## Sc₅GaTe₄ (I4/m), at p = 1 GPa
r²SCAN results
lattice constant a: 9.207 Å
lattice constant c: 5.784 Å
density: 5.452 g/cm³
mean distance to the nearest neighbour: 2.784 Å
shortest distance from Ga to its first shell of neighbours: 2.664 Å
longest distance from Ga to its first shell of neighbours: 2.892 Å

## MnTe₂ (R3̄m), -1.6% equibiaxial strain in (0001)
rev-vdW-DF2 results
lattice constant a: 3.706 Å
lattice constant c: 37.78 Å
density: 6.877 g/cm³
mean distance to the nearest neighbour: 2.651 Å
shortest distance from Mn to its first shell of neighbours: 2.647 Å
longest distance from Mn to its first shell of neighbours: 2.660 Å
lab value: unstrained MnTe2 (Pa-3): density 6.15 g/cm³ (from lattice constant)

## NbCo2 (P63/mmc), -1.5% uniaxial strain along [0001]
PBEsol results
lattice constant a: 4.733 Å
lattice constant c: 7.536 Å
density: 9.575 g/cm³
mean distance to the nearest neighbour: 2.465 Å
shortest distance from Co to its first shell of neighbours: 2.335 Å
longest distance from Co to its first shell of neighbours: 2.398 Å

## YCr₂Si₂ (I4/mmm), +1% equibiaxial strain in (001)
PBEsol results
lattice constant a: 3.898 Å
lattice constant c: 10.49 Å
density: 5.191 g/cm³
mean distance to the nearest neighbour: 2.527 Å
shortest distance from Cr to its first shell of neighbours: 2.406 Å
longest distance from Cr to its first shell of neighbours: 2.406 Å

## La₄SnTeSe₂ (I4/mmm)
PBEsol results
lattice constant a: 6.241 Å
lattice constant c: 12.53 Å
density: 6.534 g/cm³
mean distance to the nearest neighbour: 3.118 Å

## CrPTe₃ (C2/m)
rev-vdW-DF2 results
lattice constant a: 6.862 Å
lattice constant b: 11.73 Å
lattice constant c: 7.084 Å
density: 5.736 g/cm³
mean distance to the nearest neighbour: 2.570 Å
β of the conventional cell: 108.9 °

## Hf₂VS₆ (R3̄), at p = 1 GPa
r2SCAN+D3(BJ) results
lattice constant a: 6.063 Å
lattice constant c: 16.96 Å
density: 5.538 g/cm³
mean distance to the nearest neighbour: 2.427 Å
shortest distance from Hf to its first shell of neighbours: 2.511 Å
longest distance from Hf to its first shell of neighbours: 2.513 Å

## MgAg₂GeSe₄ (C2)
r²SCAN results
lattice constant a: 8.517 Å
lattice constant b: 11.37 Å
lattice constant c: 6.023 Å
density: 5.059 g/cm³
mean distance to the nearest neighbour: 2.472 Å